* Hf2NiAl3 (R-3m, no. 166): a calculation of the electrons' pair interaction (RPA screening on LDA's bands) screened Coulomb parameter N(E_F)⟨W⟩_FS 0.33
* AlGeTe3 (R-3, no. 148): r2SCAN+rVV10 ρ 5.43 g/cc, E_hull (compound itself excluded from the hull) -6 meV atom⁻¹, crystal binding energy relative to isolated atoms 3.36 eV atom⁻¹